Simulation summary

non-crystalline As2Se3, one CH4 molecule, at one cell's lowest site, centred 2.97 Å from the nearest atom of the undisturbed glass, closest contact H to Se 2.78 Å by r²SCAN+rVV10 (remark: not checked against measurements; a learned potential made the glass) => insertion energy (from the gas phase, negative when bound) -0.12 eV, zero-point vibrational energy (ZPVE) correction to the solution energy 0.05 eV
non-crystalline Ta3N5, one H2 molecule, at one cell's lowest site, centred 2.48 Å from the nearest atom of the undisturbed glass, closest contact H to N 2.41 Å by rev-vdW-DF2 on r²SCAN+rVV10 geometries (remark: not checked against measurements; a learned potential made the glass; for the intact gas, which may also react with the glass) => insertion energy (from the gas phase, negative when bound) 0.22 eV
Re (rhenium) (P63/mmc), Pd at a substitutional site (PdRe) by RPBE on r²SCAN geometries (remark: not checked against measurements) => dissolution energy of Pd, referenced to bulk Pd 0.14 eV
Rh interstitial in a-HfAl2O5, charge 0, mean over cells' lowest sites by HSE06 on r²SCAN geometries (remark: not checked against measurements; a learned potential made the glass; the glass settled further in some cells) => incorporation energy relative to an isolated Rh atom -2.00 eV
TaN (P-6m2), Pd on N's site, rich limits set by the pure elements or spontaneous vacancies, ignoring other compounds by r2SCAN meta-GGA (remark: not checked against measurements) => heat of solution of bulk palladium at the Ta-rich limit 7.66 eV, heat of solution of bulk palladium at the N-rich limit 10.31 eV
AlMo3 (Pm-3n), Mn on the Mo site (MnMo) by RPBE on r²SCAN geometries (remark: not checked against measurements) => heat of solution of manganese (references: bulk Mn and bulk Mo) 0.56 eV
Ti2AlN (P63/mmc), Rh on N's site by r2SCAN meta-GGA (remark: not checked against measurements) => dissolution energy of Rh with bulk Rh and N2 as reference states 7.44 eV
TaB2 (tantalum diboride) (P6/mmm), O bound to the B vacancy, O next to 1 B, including the vacancy's formation, O taken from O2 gas, removed B referred to the pure element by r2SCAN meta-GGA (remark: not checked against measurements; the real crystal is probably full of vacancies, unlike this ideal one) => solution energy without ZPE correction 0.34 eV, heat of solution with zero-point correction 0.39 eV
ZrSi2 (zirconium disilicide) (Cmcm), Au on the Si site (AuSi), the lowest of the inequivalent sites, rich limits set by the pure elements or spontaneous vacancies, ignoring other compounds by PBEsol on r²SCAN geometries (remark: not checked against measurements) => heat of solution of bulk gold at the Zr-rich limit -1.20 eV, heat of solution of bulk gold at the Si-rich limit -0.06 eV
Ta5N6 (P63/mcm), Mo interstitial defect (Mo_{i}) by optB86b-vdW on r²SCAN geometries (remark: not checked against measurements) => dissolution energy of Mo, referenced to bulk Mo 2.44 eV
MoP (molybdenum phosphide) (P-6m2), Cd on the Mo site (CdMo), rich limits set by the pure elements or spontaneous vacancies, ignoring other compounds by RPBE on r²SCAN geometries (remark: not checked against measurements) => heat of solution of bulk cadmium at the Mo-rich limit 3.69 eV, heat of solution of bulk cadmium at the P-rich limit 2.43 eV
CuAl2 (copper dialuminide) (I4/mcm), vanadium on the Al site by r2SCAN meta-GGA (remark: not checked against measurements) => heat of solution of vanadium (references: bulk V and bulk Al) 0.28 eV
Ni3Si (trinickel silicide) (Pm-3m), Br bound to the Ni vacancy, Br next to 11 Ni and 1 Si, one Si atom moved from its own site to a site of Ni, including the vacancy's formation, Br taken from HBr with release of H2, removed Ni referred to the pure element by PBEsol on rescaled r²SCAN geometries (remark: not checked against measurements) => solution energy without ZPE correction 4.93 eV, solution energy including r2SCAN zero-point energy 4.92 eV
W2C (P-31m), Zr on W's site by RPBE on r²SCAN geometries (remark: not checked against measurements) => heat of solution of zirconium (references: bulk Zr and bulk W) -1.22 eV
Au (gold) (Fm-3m), Os at a substitutional site (OsAu) by RPBE on r²SCAN geometries (remark: not checked against measurements; a moment differs between the k-meshes) => dissolution energy of Os, referenced to bulk Os 2.48 eV
Zr interstitial in a-Pd80Si20, relaxed from the largest voids, mean over sites by RPBE on r²SCAN geometries (remark: not checked against measurements; a learned potential made the glass) => dissolution energy relative to bulk Zr -1.37 eV
Ni2Si (dinickel silicide) (Pnma), Ar bound to the Ni vacancy, the lowest of the inequivalent Ni sites, Ar next to 10 Ni and 6 Si, including the vacancy's formation, Ar taken from Ar gas, removed Ni referred to the pure element by r²SCAN+rVV10 on rescaled r²SCAN geometries (remark: not checked against measurements) => solution energy without ZPE correction 9.16 eV, solution energy including r2SCAN zero-point energy 9.20 eV
NiSi2 (nickel disilicide) (Fm-3m), In on the Ni site (InNi), rich limits set by the pure elements or spontaneous vacancies, ignoring other compounds by PBEsol on r²SCAN geometries (remark: not checked against measurements) => heat of solution of bulk indium at the Ni-rich limit 5.28 eV, heat of solution of bulk indium at the Si-rich limit 3.93 eV
AlSc (Pm-3m), Ga on the Al site (GaAl) by optB86b-vdW on r²SCAN geometries (remark: not checked against measurements) => heat of solution of gallium (references: bulk Ga and bulk Al) -0.26 eV
Sn interstitial in a-TiO2, charge +2, Fermi level at mid-gap, mean over cells' lowest sites by r²SCAN+rVV10 on r²SCAN geometries (remark: not checked against measurements; a learned potential made the glass) => dissolution energy relative to bulk Sn -1.92 eV, incorporation energy relative to an isolated Sn atom -5.31 eV
RhSi (rhodium silicide) (Pnma), Be on the Si site (BeSi), rich limits set by the pure elements or spontaneous vacancies, ignoring other compounds by RPBE on r²SCAN geometries (remark: not checked against measurements) => heat of solution of bulk beryllium at the Rh-rich limit -0.54 eV, heat of solution of bulk beryllium at the Si-rich limit 1.04 eV
VN (vanadium nitride) (P-6m2), Nb on the vanadium site (Nb_{V}) by r2SCAN meta-GGA (remark: not checked against measurements) => heat of solution of niobium (references: bulk Nb and bulk V) 0.67 eV
Nb4N3 (I4/mmm), Au on the Nb site (AuNb), the lowest of the inequivalent sites by PBEsol on r²SCAN geometries (remark: not checked against measurements) => heat of solution of gold (references: bulk Au and bulk Nb) 3.93 eV
IrAl (Pm-3m), Si on Ir's site by optB86b-vdW on r²SCAN geometries (remark: not checked against measurements) => heat of solution of silicon (references: bulk Si and bulk Ir) 3.07 eV
RuO2 (P42/mnm), P trapped at a vacancy of Ru, P next to 6 O, including the vacancy's formation, P taken from PH3 with release of H2, removed Ru referred to the pure element by r²SCAN+rVV10 on rescaled r²SCAN geometries (remark: not checked against measurements; run without spin, though r2SCAN would give the crystal moments) => solution energy without ZPE correction -2.12 eV, solution energy including r2SCAN zero-point energy -2.28 eV
an extra Ag atom in amorphous SiO2 with one OH group to six Si, charge -1, Fermi level at mid-gap, mean over cells' lowest sites by DD-PBE0 on r²SCAN geometries (remark: not checked against measurements; the glass is a bond-switching model) => incorporation energy relative to an isolated Ag atom 2.07 eV
Zn interstitial in a-Zn2SiO4, charge +2, Fermi level at mid-gap, mean over cells' lowest sites by PBEsol on r²SCAN geometries (remark: not checked against measurements; a learned potential made the glass) => dissolution energy relative to bulk Zn -1.09 eV, incorporation energy relative to an isolated Zn atom -2.68 eV
AuAl2 (Fm-3m), Li on Al's site, rich limits set by the pure elements or spontaneous vacancies, ignoring other compounds by RPBE on r²SCAN geometries (remark: not checked against measurements) => heat of solution of bulk lithium at the Au-rich limit -0.64 eV, heat of solution of bulk lithium at the Al-rich limit -0.02 eV
Ni2Al3 (P-3m1), Os on Ni's site, rich limits set by the pure elements or spontaneous vacancies, ignoring other compounds by optB86b-vdW on r²SCAN geometries (remark: not checked against measurements) => heat of solution of bulk osmium at the Ni-rich limit 1.05 eV, heat of solution of bulk osmium at the Al-rich limit -0.49 eV
PtAl2 (platinum dialuminide) (Fm-3m), Os on the Al site (OsAl) by RPBE on r²SCAN geometries (remark: not checked against measurements) => heat of solution of osmium (references: bulk Os and bulk Al) 2.59 eV
Hf interstitial in a-HfO2, charge +4, Fermi level at mid-gap, mean over cells' lowest sites by r2SCAN meta-GGA (remark: not checked against measurements; a learned potential made the glass; the glass settled further in some cells) => dissolution energy relative to bulk Hf -4.50 eV, incorporation energy relative to an isolated Hf atom -10.86 eV
AlTa2C (P63/mmc), Sb on the Ta site (SbTa) by PBEsol on r²SCAN geometries (remark: not checked against measurements) => heat of solution of antimony (references: bulk Sb and bulk Ta) 4.55 eV